DFT results

ordered Mg0.5Zn0.5O [Pmc21], Cu-for-Mg substitution, alloy with an ordered atomic arrangement by DD-RSH-CAM → nearest-neighbor Cu-O distance (charge state +3) 1.81 Å, off-center distance of the Cu dopant, charge state +3 0.81 Å, nearest-neighbor Cu-O distance (charge state +1) 1.85 Å, off-center distance of the Cu dopant, charge state +1 0.03 Å, nearest-neighbor Cu-O distance (charge state 0) 1.90 Å, off-center distance of the Cu dopant, charge state 0 0.05 Å
cubic dysprosia, Cu-for-Dy substitution, at the 8a Wyckoff position with 6 O nearest neighbours, average distance 2.28 Å by DD-RSH-CAM → nearest-neighbor Cu-O distance (charge state -1) 2.07 Å, off-center distance of the Cu dopant, charge state -1 0.00 Å, nearest-neighbor Cu-O distance (charge state -2) 2.14 Å, off-center distance of the Cu dopant, charge state -2 0.58 Å
ceria (cerium dioxide), Cu-for-Ce substitution by DFT (r2SCAN) (remark: this charge state isn't settled) → nearest-neighbor Cu-O distance (charge state -2) 1.93 Å, off-center distance of the Cu dopant, charge state -2 1.06 Å, nearest-neighbor Cu-O distance (charge state -3) 1.99 Å, off-center distance of the Cu dopant, charge state -3 1.06 Å
HfZrO4 [P-1], Cu on Zr's site, an ordered alloy by DFT (r2SCAN) (remark: this charge state isn't settled) → nearest-neighbor Cu-O distance (charge state +3) 1.79 Å, off-center distance of the Cu dopant, charge state +3 0.89 Å